At the r²SCAN+U level, CaV3O8 in C2/m shows a mean electron effective mass of 1.80 electron masses.

At the r²SCAN+rVV10 level, Cs2SiSe4 in C2/m shows a mean electron effective mass of 2.10 electron masses.